Q: What does PBEsol (partly with r2SCAN force constants) + T-matrix give for Ca on C's site in 4H-SiC (space group P63mc) (4H polytype, hexagonal (h) C site, charge +2, Ca relaxed off the site) (remark: not checked against measurements; the defect's scattering is probably a little low; a charged defect's resonance can depend on the cell's size; rough, as its electronic state depends on the k-points)?
A: The lowest resonant phonon-scattering frequency (sharp or broad, from the scattering phase shifts) is 3.7 THz.

Task: estimate the r2SCAN + T-matrix result for F_C in diamond (C) (-1 charge state with 2 unpaired e⁻) (remark: not checked against measurements; leaves out scattering by the defect's spin or reorientation).
Answer: lowest resonant phonon-scattering frequency (sharp or broad, from the scattering phase shifts) 7.0 THz